Calculated properties

a Si vacancy near the interface of SiO2 on 4H-SiC(1-100), 1.9 Å into the 4H-SiC from interface 1, at a site bonded to 4 C by HSE06 (remark: one site in one model; this method missed its lab check) -> C-13 isotropic hyperfine constant (A_iso) on the maximum-spin atom, charge state -3 130.4 MHz
non-crystalline In-Ga oxide of metal composition In:Ga = 2:1, O atom (bonded to 3 In; 1.83 Å from the defect) at interstitial H (charge +1; as a hydroxyl; nearest metals In at 2.5 Å, In at 2.5 Å, In at 2.6 Å, In at 2.9 Å and Ga at 3.0 Å) by r2SCAN (remark: not checked against measurements; a learned potential made the glass; without the cell's charged background, about 0.2 eV higher per unit of positive charge; with the core hole its sign may differ) -> O 1s XPS binding energy shift (initial-state approximation) referenced to the mean of all O sites in the defect-free film -0.23 eV, initial-state chemical shift of the O 1s XPS binding energy from the same atom's defect-free value 0.35 eV
bare GaSb(110) surface, reaction Te(C2H5)2(g) → TeC2H5* + C2H5* (dissociative adsorption; TeC2H5 goes to the Sb atom and C2H5 to the Ga atom) at two bonded surface atoms (bare Ga and bare Sb), periodic surface cell, 1.58 nm² by rev-vdW-DF2//r²SCAN+rVV10 (remark: not checked against measurements) -> E_ads before reaction (negative = bound) -1.19 eV, energy of the product relative to the separated reactants -0.56 eV, reaction energy for the lowest-energy site found, from separated reactants to product -1.28 eV
β-Ga2O3, nearest-neighbor Mg_Ga–Zn_Ga pair, charge 0, spin 1, on the Ga site with 4 O at a mean 1.84 Å and the Ga site with 6 O at a mean 2.00 Å, about C1 symmetry, nucleus: O with 1 Ga at 1.89 Å, 1 Zn at 1.98 Å and 1 Mg at 2.07 Å, with the most spin by HSE06 (remark: the ground state is unsure) -> atomic p spin population ρp (PAW sphere) 0.651 electrons
the reaction CH3CCHC(CH3)O* → CH3CCHCCH3* + O* on Al-terminated Ni2Al3(10-11) by harmonic transition-state theory on RPBE//rev-vdW-DF2 -> log10 of the forward rate constant in s⁻¹ at 200 °C 9.0, log10 of the forward rate constant in s⁻¹ at 300 °C 9.7, log10 of the forward rate constant in s⁻¹ at 400 °C 10.2, log10 of the backward rate constant in site⁻¹ s⁻¹ at 300 °C and unit coverages -2.9
gaseous Mn(OH)(hfac)⁻, quintet, anion of: (hexafluoroacetylacetonato)(hydroxo)manganese by PBE0-D3(BJ)//ωB97X-D3(BJ) -> electronic energy difference E(septet) − E(quintet) 0.19 eV
diamond cubic Si [Fd-3m], nearest-neighbor Pt_Si–Te_Si pair, charge +1, spin 1/2, about Cs symmetry, nucleus: Si with 4 Si at 2.34 to 2.36 Å, 5.92 Å from the atom with the most spin by DD-PBE0 on HSE06 geometries (remark: rough, as it's sensitive to the k-mesh; the isotropic part lacks core polarization) -> Si-29 contact hyperfine constant -8.95 MHz, ²⁹Si anisotropic hyperfine parameter b (with A∥ = a + 2b) -2.30 MHz
ZrSi2 [Cmcm], randomly placed Zr atoms on Si sites, 11.8 per 100 lattice sites, or 18% of the Si sites by PBEsol (remark: the lattice partly rebuilt itself on relaxing; a cell changed shape, which a film might not allow) -> typical nearest-neighbour Zr–Zr separation 2.94 Å, typical nearest-neighbor distance from Zr to Si 2.68 Å, typical nearest-neighbour Si–Si separation 2.47 Å
tetragonal (P42/nmc) HfO2 with Y on 6.25% of the cation sites and compensating vacancies on 1.56% of the O sites, clamped to the polar phase's (111) plane at -2% biaxial strain, in its own lowest orientation, one quasi-random Hf30Y2O63 cell by r²SCAN+rVV10 (remark: the tetragonal cell is distorted, and is tetragonal only on average) -> average in-plane normal stress, (σ1 + σ2)/2, tension positive -1.2 GPa
EtSH adsorbed on fluorinated α-Al2O3(1-102), with 8.2 terminal F and 8.2 bridging F per nm², intact molecule, surface coverage 0.82 nm^-2 by r²SCAN+rVV10 (remark: not checked against measurements; the surface is metastable, as it has a lower form; a bond of the surface opens) -> E_slab+ads − E_slab − E_ads,free -0.80 eV
cubic Cu [Fm-3m], step edge parallel to [1-12] between (110) terraces, no reconstruction, monolayer-high by PBEsol (remark: the same calculation in r2SCAN+rVV10 missed its lab check; not converged with the slab's thickness or the k-mesh; sensitive to numerical error, as the lowest step costs so little) -> step energy anisotropy β(this step)/β(step ∥ [1-10]) 13.74
gaseous BCl2(iPr-amd), name: dichloro(N,N'-diisopropylacetamidinato)borane by B2GP-PLYP-D3(BJ)//ωB97X-D3(BJ) (remark: not checked against measurements) -> IE_v 8.40 eV, adiabatic ionization energy 8.10 eV, EA_ad 0.03 eV, negative-ion vertical detachment energy 1.46 eV
Ag [Fm-3m], interstitial He at the intrinsic stacking fault on (111), relative to its lowest site in the bulk by RPBE on rescaled r²SCAN geometries (VASP) (remark: not checked against measurements) -> segregation energy at a site with 6 silver neighbours, 0.0 Å from the fault centre -0.035 eV
surface obtained from bare monoclinic WO3(001) by removing 5.5 O per nm² and filling the vacated sites with S, 1.08 nm^2 surface supercell by r²SCAN+rVV10 -> number of broken back bonds per cell 0
amorphous In-Ga oxide (In:Ga = 1:2), Ga atom (bonded to 5 O at 1.86 to 2.09 Å), defect-free, quenched sample 8 by r²SCAN with semicore states (remark: such values missed their lab check; a learned potential made the glass) -> C_Q(⁷¹Ga) 13.1 MHz
hydroxylated α-quartz SiO2(0001) with 9.7 geminal silanols per nm², etch step (*O)SiF3 + HF(g) + HF(g) → *OH + HF(g) + SiF4(g) (HF breaking the last Si-O back bond, with a second HF as the proton's relay; once the site has reacted with 1 HF), 1.44 nm^2 surface supercell by rev-vdW-DF2//r²SCAN+rVV10 (remark: not checked against measurements) -> co-adsorption energy of both molecules before reaction (negative if bound) -1.01 eV
hydroxylated anatase TiO2(001) with 4.7 terminal OH/nm², reaction OH* + H2S → SH* + H2O (surface group's replacement), periodic surface cell, 1.28 nm² by r²SCAN+rVV10 -> zero-point vibrational energy (ZPVE) correction to the barrier height, measured from the adsorbed state -0.05 eV, zero-point vibrational contribution to the energy of the activated complex, relative to the separated reactants 0.02 eV, ΔZPE_ads before reaction 0.07 eV, zero-point correction to ΔE_rxn, from the separated reactants to the separated products 0.05 eV
non-crystalline InGaZnO4, O atom (bonded to 1 In and 2 Ga; 3.75 Å from the defect) at an O vacancy with one H 3.5 Å away (charge -1; as H on metal; the missing O was bonded to 3 In and 1 Ga; the metals nearest to the vacant site are In at 1.6 Å, In at 1.8 Å, In at 2.2 Å, Zn at 3.5 Å and Ga at 3.6 Å) by HSE06 on r²SCAN geometries (remark: such values missed their lab check; a learned potential made the glass; metals trap two of the electrons, and in HSE06 such forms are almost never as stable as charge +1) -> ¹⁷O NMR quadrupolar coupling parameter C_Q 5.68 MHz
Pt_6 on hydroxylated monoclinic HfO2(-111), terminal OH density 2.3 nm⁻², bridging OH density 2.3 nm⁻², lowest total energy among the structures sampled, no cluster-surface reaction by HSE06+D3(BJ)//r²SCAN+rVV10 (remark: the same calculation in r2SCAN+rVV10 missed its lab check; rests on an intact structure that is metastable against reacting with the surface) -> binding energy per atom relative to isolated adatoms (positive = bound) 0.40 eV, per-atom atomization energy of the supported cluster, to free atoms and the bare surface 3.92 eV, energy to split into supported clusters of 4 and 2 atoms 1.89 eV
bare Al(111), band of the rock of CH3 bonded to N (the highest in wavenumber of 4 such; one mode per cell) at the reacting site after the step SiMe3(NMe2) → SiMe3* + NMe2*, 1.1 nm² cell by r²SCAN+rVV10 (remark: such values missed their lab check in r2SCAN+rVV10; the product may have lower forms) -> harmonic vibrational frequency 1259 cm⁻¹
antimony-doped R3m InGaZnO4 with a dopant concentration of 1.4×10²¹ cm⁻³ (11.1% of the gallium sites), layered Ga/Zn ordering, periodically repeated neutral impurities of Cs symmetry, r2SCAN lattice of the pure host crystal, spin-orbit coupling not included by HSE06 on r²SCAN geometries (remark: not checked against measurements; another form is close in energy, and other methods may prefer it) -> energy separation of filled and empty bands in the doped crystal at the calculated k-points 1.478 eV
Sb substituting for Si at the coincidence interface of C54 TiSi2(001) with Ta-terminated WC-type TaN(0001), energetically preferred site, 1.38 nm² of interface per solute atom, supercell of 7:19 surface unit cells, rotated 4.2°, strain on TaN -1.2% and -1.8%, cell setting with a shortest and c longest by r2SCAN (remark: an idealized interface, with no sites tried inside the TaN; the host has moments that may be an artifact) -> shortest Sb-Ti distance from the solute 2.64 Å, shortest Sb-Si distance from the solute 2.78 Å, net atomic charge of the Sb solute (Bader) -0.65 e, atomic volume of the Sb solute (Voronoi) 16.1 Å^3
ordered Hf0.5Zr0.5O2 [Pc], nearest-neighbor Ga_Hf–V_O pair, polar orthorhombic phase, Hf and Zr in alternate (001) planes, charge 0, spin 1/2, on the O site with 2 Hf and 1 Zr at a mean 2.11 Å, about C1 symmetry, nucleus: Hf with 6 O at 2.00 to 2.23 Å, 3.97 Å from the atom with the most spin by PBEsol on HSE06 geometries (remark: this charge is never the stable one) -> site spin magnetisation (Voronoi-cell integration) 0.053 electrons
C on the Si site at the (101) twin boundary in C54 TiSi2, solute coverage of one atom per 0.80 nm², a < b < c setting by RPBE (remark: not checked against measurements; the solute relaxes over 1 Å off that site) -> segregation energy from its most stable form, off the lattice sites beside an empty Si site, in bulk TiSi2 (negative if bound) (most stable site) -1.51 eV
reaction Rh(acac)(cod)* → Rh(cyclo[CH2CH2CHCHCH2CHCHCH])(acac)* + H* on Rh(111) precovered with 4.5 C2H5 per nm², 1.57 nm² cell, acac: acetylacetonate, cod: 1,5-cyclooctadiene by harmonic transition-state theory on RPBE//rev-vdW-DF2 (remark: any barrier to entering the layer is left out; may be too fast, as any rise to the separated fragments isn't counted) -> log10 of the reactive uptake coefficient at 300 °C, excluding site blocking by the layer -28.9
gaseous WI5, name: tungsten pentaiodide by G0W0@ωB97X-D3(BJ)//ωB97X-D3(BJ) (remark: not checked against measurements) -> BE of occupied level 7 (levels counted from the highest, degeneracies grouped) 10.9 eV, BE of occupied level 8 (levels counted from the highest, degeneracies grouped) 11.2 eV, BE of occupied level 9 (levels counted from the highest, degeneracies grouped) 11.7 eV, BE of occupied level 10 (levels counted from the highest, degeneracies grouped) 11.7 eV, BE of occupied level 11 (levels counted from the highest, degeneracies grouped) 11.8 eV, BE of occupied level 12 (levels counted from the highest, degeneracies grouped) 11.8 eV
reaction SiH3CH3* → SiH2CH3* + H* on Si-terminated MnP-type RhSi(011) (axes b < a < c) precovered with 4.4 CH2CHCH2 per nm², cell cross-section 1.58 nm^2 by RPBE//rev-vdW-DF2 (remark: the barrier may be too high, as the path starts above the reactants' lowest state; the saddle is mainly another motion than the bond's breaking; it binds differently on the clean surface) -> transition-state destabilization relative to the clean surface, both energies referenced to the gas (positive = less stable) 1.95 eV
the transition state of the gas-phase protolysis IrF5I + HI → IrF4I2 + HF, quartet path, step 2 of 2 by ωB97X-D3(BJ) -> r_H–F (bond formed during the reaction) 0.95 Å, Mayer bond order of the new H–F bond made by the reaction 0.89
adsorbate-free cubic-phase TaN(100) with structural distortion, F atom (bonded to Ta of the surface; one of 4 alike) of reacted SF4 (split into S (on Ta) and 4 × F (on Ta)), coverage = 0.65/nm2 by RPBE ΔSCF on r²SCAN+rVV10 geometries (remark: not checked against measurements; the thin slab distorts; the surface is metastable, as it has a lower form; the slab is probably too thin, so it may be 0.4 eV off; other products may be lower) -> ΔEB(F 1s) + Φ(adsorbate-free surface), relative to the average over 4 F bonded to S in gaseous SF4 -6.38 eV
hexagonal Al1 C1 V2 [P6_3/mmc], Be_C center by optB86b-vdW on r²SCAN geometries (remark: not checked against measurements) -> solution energy of Be relative to bulk Be and diamond 3.20 eV
amorphous 2:1:1 indium-gallium-zinc oxide, O atom (bonded to 2 In, 1 Ga and 1 Zn; 2.54 Å from the defect) at an O vacancy (charge 0; the missing O was bonded to 1 In and 2 Ga; nearest metals In at 1.6 Å, Ga at 1.7 Å, Ga at 2.2 Å, Zn at 3.4 Å and Zn at 3.5 Å) by LAK on r²SCAN geometries (remark: such values missed their lab check; a learned potential made the glass) -> ¹⁷O NMR quadrupolar coupling parameter C_Q 2.22 MHz
hexagonal Co [P6_3/mmc], unsupported (0001) film with a thickness of 2.38 nm, made, 12 atomic layers thick, [11-20] transport at 300 K, states projected onto atom-centered spheres by PBEsol -> G_layer/G_total (ballistic, layer 1 from the top) 9.5 %, G_layer/G_total (ballistic, layer 2 from the top) 7.2 %, G_layer/G_total (ballistic, layer 3 from the top) 9.1 %, G_layer/G_total (ballistic, layer 4 from the top) 7.8 %, G_layer/G_total (ballistic, layer 5 from the top) 8.3 %, G_layer/G_total (ballistic, layer 6 from the top) 8.0 %